amorphous phase of In-Ga-Zn-O with 4:1:1 cation stoichiometry, In atom (bonded to 5 O; 2.60 Å from the defect) at interstitial H (charge +1; as a hydroxyl; nearest metals Zn at 2.5 Å, In at 2.6 Å, In at 2.6 Å, In at 3.3 Å and Zn at 3.4 Å)
functional: LAK on r2SCAN geometries
remark: such values missed their lab check, which had only other elements; a learned potential made the glass
quadrupole coupling C_Q of ¹¹⁵In: 184 MHz

amorphous InZnO_x (In/Zn = 1/1), In atom (bonded to 6 O at 2.08 to 2.32 Å), quenched structure 5, no defects
functional: LAK on r2SCAN geometries
remark: such values missed their lab check, which had only other elements; a learned potential made the glass
quadrupole coupling C_Q of ¹¹⁵In: -179 MHz

amorphous InGaO_x (In/Ga = 2/1), In atom (bonded to 6 O; 3.39 Å from the defect) at an O vacancy (charge +2; the missing O was bonded to 2 In and 1 Ga; nearest metals Ga at 2.0 Å, In at 2.0 Å, In at 2.5 Å, In at 3.4 Å and In at 3.4 Å)
functional: LAK on r2SCAN geometries
remark: such values missed their lab check, which had only other elements; a learned potential made the glass
quadrupole coupling C_Q of ¹¹⁵In: 85 MHz

amorphous InZnO_x (In/Zn = 2/1), In atom (bonded to 5 O; to 6 O without the defect; 2.74 Å from the defect) at an O vacancy holding one H (charge +1; as H on metal; the missing O was bonded to 4 In and 1 Zn; nearest metals Zn at 2.1 Å, In at 2.3 Å, In at 2.3 Å, In at 2.5 Å and In at 2.7 Å)
functional: r²SCAN
remark: such values missed their lab check, which had only other elements; a learned potential made the glass
quadrupole coupling C_Q of ¹¹⁵In: 241 MHz
field-gradient asymmetry η: 0.23

amorphous InGaO_x (In/Ga = 3/1), In atom (bonded to 5 O; 3.38 Å from the defect) at an O vacancy holding one H (charge +1; as H on metal; the missing O was bonded to 3 In and 1 Ga; nearest metals In at 2.1 Å, Ga at 2.2 Å, In at 2.2 Å, In at 2.5 Å and In at 3.4 Å)
functional: HSE06 on r2SCAN geometries
remark: such values missed their lab check, which had only other elements; a learned potential made the glass
quadrupole coupling C_Q of ¹¹⁵In: 303 MHz

amorphous InZnO_x (In/Zn = 5/1), In atom (bonded to 6 O; 2.57 Å from the defect) at interstitial H (charge +1; as a hydroxyl; nearest metals In at 2.6 Å, In at 2.6 Å, In at 2.6 Å, In at 2.8 Å and In at 3.4 Å)
functional: LAK on r2SCAN geometries
remark: such values missed their lab check, which had only other elements; a learned potential made the glass
quadrupole coupling C_Q of ¹¹⁵In: 103 MHz

amorphous InZnO_x (In/Zn = 1/5), In atom (bonded to 6 O; 3.86 Å from the defect) at two interstitial H from a split H2 (charge 0; as one H on metal and a hydroxyl; the metals nearest to either H are Zn at 1.7 Å, Zn at 1.7 Å, Zn at 2.3 Å, Zn at 2.4 Å and Zn at 2.6 Å)
functional: r²SCAN
remark: such values missed their lab check, which had only other elements; a learned potential made the glass
quadrupole coupling C_Q of ¹¹⁵In: 146 MHz
field-gradient asymmetry η: 0.78

amorphous InZnO_x (In/Zn = 1/2), In atom (bonded to 6 O; 3.37 Å from the defect) at interstitial H (charge +1; as a hydroxyl; nearest metals Zn at 2.4 Å, Zn at 2.5 Å, Zn at 2.6 Å, Zn at 2.7 Å and In at 2.7 Å)
functional: LAK on r2SCAN geometries
remark: such values missed their lab check, which had only other elements; a learned potential made the glass
quadrupole coupling C_Q of ¹¹⁵In: 270 MHz